When GeTe2Y3 (P-3m1, #164) is calculated with GGA-PBEsol, the incompressibility is 66 GPa. We ran GGA-PBEsol on Ti3Pb (Cmcm) and found that its incompressibility is 118 GPa. When Y2VIr3 (R-3m) is calculated with PET-OMat-S (machine-learned potential), the incompressibility is 168 GPa. We ran MACE-MPA-0 (machine-learned potential) on BaIrNiZn (R3m, #160) and found that its incompressibility is 70 GPa. We ran PET-OMat-S (machine-learned potential) on half-Heusler GePdTi and found that its incompressibility is 135 GPa. We ran PET-OMat-S (machine-learned potential) on CdNbNi6 (P4/mmm, #123) and found that its incompressibility is 174 GPa. When S2Sn2Te (C2/m, #12) is calculated with r2SCAN+rVV10, the incompressibility is 35 GPa. We ran r²SCAN on AlAs (P42/mnm) and found that its incompressibility is 70 GPa. Measurements on AlAs (zincblende, F-43m) find a bulk modulus of 77 GPa. We ran DFT-LDA on ZrTiPt2Si2 (P-4m2) and found that its incompressibility is 181 GPa. When ordered Mg0.75Hg0.25Se (P-43m, #215) is calculated with PET-MAD-S 1.6 (machine-learned potential), the incompressibility is 47 GPa. When AlFe2La (R-3m, #166) is calculated with HSE (remark: doubtful), the incompressibility is 60 GPa. When BiHgPSn (I212121, #24) is calculated with PET-OMat-S (machine-learned potential), the incompressibility is 39 GPa. When MoNiCu (P-6m2) is calculated with GGA-PBEsol, the incompressibility is 240 GPa. When BeSb2Sr2 (Cmc21, #36) is calculated with GGA-PBEsol, the incompressibility is 35 GPa. When MoNiSi2 (P4/nmm, #129) is calculated with GGA-PBEsol, the incompressibility is 210 GPa. We ran DFT-LDA on In2Al2AsSb3 (P-4m2) and found that its incompressibility is 56 GPa.